Simulation summary

## reaction Al(Cp)* → Al* + (Cp)* on Al-terminated NiAl(100)
harmonic transition-state theory on rev-vdW-DF2 results
remark: this method missed its lab check on barriers; the barrier may be far too high, as the path may not begin at the reactant's lowest pose
lg(k_rev/s⁻¹) at 300 °C, site-normalised, unit coverages: -0.5
reactive sticking coefficient at 300 °C (log10): 0.0

## wurtzite AlN (space group P63mc), W on Al's site, charge +2, 1 unpaired electron, no free-carrier scattering, 1e20 defects/cm³, 300 K, relaxation-time approximation
PBEsol (partly with r2SCAN force constants) + T-matrix and Boltzmann transport results
remark: the same calculation in r2SCAN missed its lab check on dopants that give free carriers; the defect's scattering is probably a little low; leaves out scattering by the defect's spin or reorientation; from a small supercell, whose images affect the defect strongly; the force constants are rough; sensitive to a small gap between the defect's levels
phonon frequency at 50% cumulative lattice thermal conductivity: 6.7 THz
Λph at 50% cumulative κph: 37 nm

## the reaction MoO2(acac)2* → MoO2(CH3C(O)CC(CH3)O)(acac)* + H* on Mo(110) precovered with 4.6 O per nm², 1.75 nm² cell, acac: acetylacetonate
rev-vdW-DF2 results
r(C···H) of the scissile bond in the transition structure: 1.59 Å
imaginary frequency of the transition state (magnitude, rigid slab): 1110 1/cm
net Bader charge of the adsorbate at the transition state: -2.71 e
ΔE_ZPE‡ for the forward reaction: -0.17 eV

## amorphous In-Ga-Zn oxide (In:Ga:Zn = 1:4:1), Zn atom (neighbours O at 1.95, 1.97, 2.06 and 2.08 Å; nearest metal Ga at 3.05 Å; 3.1 Å from the defect) at an O vacancy (charge +2; the missing O was bonded to 1 In, 1 Ga and 1 Zn; nearest metals Ga at 2.0 Å, Zn at 2.3 Å, In at 2.8 Å, Ga at 3.1 Å and Zn at 3.1 Å)
r2SCAN ΔSCF results
remark: not checked against measurements; a learned potential made the glass; includes a lasting rearrangement of the glass; without the cell's charged background, about 0.2 eV higher per unit of positive charge
Zn 2p chemical shift in binding energy, referenced to the average of all Zn sites in the defect-free film: 0.48 eV

## zinc blende AlN doped with 16.7% Y on the cation sites, fully relaxed Al40Y8N48 supercell, one special quasi-random structure
HSE06 on r2SCAN+rVV10 geometries results
remark: not checked against measurements
VBM position with the wurtzite VBM as zero, anion-aligned: -0.22 eV
ΔEc relative to wurtzite (anion-aligned): -0.45 eV

## gas-phase ligand exchange Ni(CH2CHCH2)Cp + Al(C2H5)3 → Ni(C2H5)Cp + Al(CH2CHCH2)(C2H5)2
PW6B95-D3(BJ)//ωB97X-D3(BJ) results
remark: not checked against measurements; spin-contaminated
enthalpy of the singlet transition state for step 1 of 2 relative to the separated reactants at 298 K: 17.5 kJ mol⁻¹

## zinc-blende GaP (space group F-43m), Pd on Ga's site, in its lowest form at each charge
HSE06 results
remark: the spin is unsure; not checked against measurements
lowest principal value of the elastic dipole tensor for q = -1, EF = E_VBM (positive = expansive): -3.6 eV
intermediate principal component of the defect elastic dipole in charge state -1, Fermi energy at the valence-band maximum, positive for a defect that expands the host: -2.9 eV
elastic dipole tensor, max. principal value (q = -1, EF at VBM, > 0 for expansion): 4.4 eV

## silanol-terminated SiO2(101) in the α-cristobalite structure, αOH = 4.9 OH/nm² (single silanols only), reaction O-Ta(NMe2)4* + NH3 → O-Ta(NH2)(NMe2)3* + HNMe2 (co-reactant's ligand exchange; following O-H* + Ta(NMe2)5 → O-Ta(NMe2)4* + HNMe2; the grafted Ta is bonded to one O of the surface), 1.63 nm² surface cell
RPBE//r2SCAN+rVV10 results
remark: not checked against measurements
adsorption energy before reaction (negative if bound): 0.06 eV
energy of the separated products relative to the separated reactants: -0.30 eV
E_rxn at the most stable site found (separated products vs. separated reactants): -0.63 eV
reaction energy from separated reactants to adsorbed products, before desorption: 0.13 eV
E_des (product): -0.43 eV